Computed values

With r²SCAN, we obtain for NaMgZnBeScSe5 (space group P1, no. 1) a formation energy from the elements of -1.34 eV/atom.
Calculations on AlMo3Si2ON8H3 (space group Cm, no. 8) with r2SCAN+rVV10 yield a formation energy from the elements of -1.06 eV/atom.
With HSE06+D3, we obtain for Cs3KW2S8 (space group Pbcn, no. 60) a formation energy from the elements of -1.07 eV/atom.
Calculations on PrCoB4 (space group I4/mmm, no. 139) with r²SCAN yield a formation energy from the elements of -0.51 eV/atom.
Calculations on LiLaTe2 (space group P3m1, no. 156) with r2SCAN+rVV10 yield a formation energy from the elements of -1.57 eV/atom.
With r²SCAN, we obtain for ScW2Mo (space group P3m1, no. 156) a formation energy from the elements of 0.14 eV/atom.
With r²SCAN, we obtain for LiPbB5O10 (space group P21/c, no. 14) a formation energy from the elements of -2.24 eV/atom.
Calculations on WNiBe (space group Imma, no. 74) with r²SCAN yield a formation energy from the elements of -0.23 eV/atom.
Calculations on PtCuBe2 (space group Fm-3m, no. 225) with r²SCAN yield a formation energy from the elements of -0.48 eV/atom.
Calculations on MgCdIn2I6 (space group P21/m, no. 11) with r2SCAN+rVV10 yield a formation energy from the elements of -0.77 eV/atom.
Calculations on Zr2RuSb2 (space group F-43m, no. 216) with r²SCAN yield a formation energy from the elements of -0.71 eV/atom.
Calculations on La4Co3WO12 (space group P21/c) with r2SCAN+U yield a formation energy from the elements of -2.78 eV/atom.
With r2SCAN+U, we obtain for V5O12 (space group C2, no. 5) a formation energy from the elements of -2.30 eV/atom.
With r²SCAN, we obtain for TaNb4S4 (space group R3m) a formation energy from the elements of -0.93 eV/atom.
With r2SCAN+rVV10, we obtain for TlGaO2 (space group I-42d, no. 122) a formation energy from the elements of -1.58 eV/atom.
With r²SCAN, we obtain for Sn5TaO8 (space group P-4b2, no. 117) a formation energy from the elements of -1.75 eV/atom.